DFT results

With r²SCAN+rVV10, we obtain for monoclinic Sb1 Te4 V1 (C2/m) a d ln M/d ln V of 0.25 and a hydrostatic bulk modulus of 26.7 GPa.